DFT results

- Cu1 Te4 Y5 (I4/m, No. 87): DFT-r2SCAN magnetic moment 0.00 Bohr magnetons per atom
- Mg2ZrO4 (C2/m), interstitial Cu: r2SCAN, against HSE06's band edges position of the defect's donor level below E$_{CBM}$ 1.08 eV, min(E$_{T}$ − E$_{V}$, E$_{C}$ − E$_{T}$) for the deepest defect level 2.54 eV, acceptor transition level relative to the valence band maximum 4.49 eV
- Ge2 Mg1 Tb2 (P4/mbm, No. 127): DFT-PBEsol theoretical density 7.41 g/cc, signed distance to the hull of all other phases (positive above) -33 meV per atom, DOS(E$_{F}$) 0.33 per eV per atom
- ScIrAl5 (P4/mmm): DFT-r2SCAN theoretical density 5.19 g/cc, signed distance to the hull of all other phases (positive above) 7 meV per atom, cohesive energy of the solid 4.85 eV per atom, DOS(E$_{F}$) 0.27 per eV per atom
- N1 Zr3 (P6$_{3}$22, No. 182), (10-10) surface plane: DFT-r2SCAN γ$_{surf}$ 1.99 J m⁻²
- Ge7 Mo1 O32 Zr8 (I-4, No. 82): DFT-PBEsol cell volume per atom 10.5 Å3/atom
- F48 In8 Ru1 Sc7 (R-3, No. 148): DFT-r2SCAN modulus of rigidity 24 GPa, tensile modulus 47 GPa
- Ge2 Li2 Pt1 (Immm, No. 71): DFT-r2SCAN enthalpy of formation -0.47 eV per atom
- ordered In$_{0.875}$Al$_{0.125}$As (F-43m, No. 216): DFT-r2SCAN theoretical density 5.35 g/cc, signed distance to the hull of all other phases (positive above) 10 meV per atom, cohesive energy of the solid 3.12 eV per atom
- orthorhombic LaInO$_{3}$ (Pnma, No. 62), neutral lanthanum-site vacancy: DFT-r2SCAN ΔM$_{tot}$ per vacancy 1 Bohr magnetons
- Cu1 P2 Sb1 Te6 (R-3, No. 148): DD-r2SCANH with spin-orbit coupling DD-r2SCANH minimum direct gap minus fundamental gap 0.25 eV
- EuC2 (I4/mmm): DFT-r2SCAN bulk modulus 58 GPa
- NdNi6Ge4 (P-6m2): DFT (LDA) (remark: 4f moments left out) magnetic moment 0.00 Bohr magnetons per atom
- Bi4 Sc5 Te1 (I4/m, No. 87): DFT-PBEsol enthalpy of formation -0.84 eV per atom
- Hg1 I5 Rb3 (I4/mcm, No. 140): HSEsol cell volume per atom 43.5 Å3/atom
- Ga5 La2 Zn3 (P-4m2, No. 115): DFT-r2SCAN enthalpy of formation -0.60 eV per atom
- Mg4 O7 Te1 (F-43m, No. 216), (110) surface plane: DFT-r2SCAN γ$_{surf}$ 0.85 J m⁻²
- Ag1 Cd1 Ga1 Te3 (I-42d, No. 122), (110) surface plane: r2SCAN+rVV10 ionization potential (semilocal DFT) 5.23 eV, CBM depth below vacuum (semi-local functional) 4.47 eV
- Au1 Rh1 Sn2 (P-3m1, No. 164): r2SCAN+rVV10 enthalpy of formation -0.35 eV per atom
- Ga1 K3 S3 (P2$_{1}$/c, No. 14): DFT-r2SCAN cell volume per atom 27.9 Å3/atom
- NaHoTe2 (R-3m): r2SCAN+rVV10 theoretical density 5.98 g/cc, signed distance to the hull of all other phases (positive above) -110 meV per atom
- As3 V5 (Pnma, No. 62): r2SCAN+rVV10 enthalpy of formation -0.57 eV per atom
- Ge1 Mg16 O32 Ti7 (C2, No. 5), (100) surface plane: DFT-r2SCAN (remark: perhaps lowered by a distortion) γ$_{surf}$ 2.06 J m⁻²
- As1 Nb3 Te3 (P6$_{3}$/m, No. 176): r2SCAN+rVV10 modulus of rigidity 50 GPa, tensile modulus 123 GPa
- Mo1 N2 Sc1 (P6$_{3}$/mmc, No. 194), (10-15) surface plane: DFT-r2SCAN electron work function 3.22 eV
- B1 Mg1 (R-3m, No. 166): r2SCAN+rVV10 theoretical density 2.32 g/cc, signed distance to the hull of all other phases (positive above) 14 meV per atom, cohesive energy of the solid 4.18 eV per atom, DOS(E$_{F}$) 0.23 per eV per atom
- SrGe3 (I4/mmm): r2SCAN+rVV10 bulk modulus 54 GPa
- Nd5Bi3 (P63/mcm): r2SCAN+rVV10 enthalpy of formation -0.97 eV per atom
- Al24 C1 O48 Se3 Sr16 (F-43m, No. 216): DFT-r2SCAN (remark: the magnetic order is undecided) maximum on-site magnetic moment 1.50 Bohr magnetons, μ$_{0M}$ 0.01 T, abs(P(E$_{F}$)) 100 %
- As1 K1 O3 (P-1, No. 2), (010) surface plane: DFT-r2SCAN γ$_{surf}$ 0.22 J m⁻²
- Ga4 La3 Nd1 O12 (Pm, No. 6): DFT-HSE06 cell volume per atom 11.7 Å3/atom
- C6 Fe1 Mn2 N6 (P-31m, No. 162), magnesium interstitial defect: DFT-r2SCAN (remark: with one Mn atom pushed out of its site) voltage on addition of one Mg atom -0.21 V, volume occupied by a single inserted Mg atom 2.9 Å³